Simulation summary

[Boltzmann equation in r2SCAN+U+rVV10] Ni3(AsO4)2 [Cmce, #64] (remark: without scattering by spins): lattice thermal conductivity in its worst direction at 300 K by the Boltzmann equation in r2SCAN+U = 14.42 W/(m K), ratio of the best direction's lattice thermal conductivity to the worst's at 300 K by the Boltzmann equation in r2SCAN+U = 1.27, mean lattice thermal conductivity in r2SCAN+U with dispersion forces at 300 K = 16.46 W/(m K)
[Boltzmann equation in r2SCAN+U+rVV10] FeIrBr6 [P-31c, #163] (remark: without scattering by spins): lattice thermal conductivity in its worst direction at 300 K by the Boltzmann equation in r2SCAN+U = 0.78 W/(m K), ratio of the lattice thermal conductivity in r2SCAN+U with dispersion forces at 300 K in the best direction to that in the worst = 4.67, mean lattice thermal conductivity at 300 K by the Boltzmann equation in r2SCAN+U = 2.68 W/(m K)
[Boltzmann equation in r2SCAN+U+rVV10] MoI3 [P63/mcm, #193] (remark: without scattering by spins): lattice thermal conductivity in its worst direction at 300 K by the Boltzmann equation in r2SCAN+U = 0.48 W/(m K), ratio of the best direction's lattice thermal conductivity to the worst's at 300 K by the Boltzmann equation in r2SCAN+U = 12.43, mean lattice thermal conductivity in r2SCAN+U with dispersion forces at 300 K = 2.33 W/(m K)